At the r²SCAN level, the (51-2) surface plane of Cu13Ge2 [C2/m] shows a work function φ of 4.83 eV.
According to r²SCAN, the (11-22) surface plane of Fe3GaAl2 [P63/mmc] has a work function φ of 4.26 eV.
According to r²SCAN, the (221) surface plane of Ir3Al5 [C2/c] has a work function φ of 4.51 eV.
At the r2SCAN+rVV10 level, the (12-32) surface plane of Y2ReAl3 [R-3m] shows a work function φ of 3.72 eV.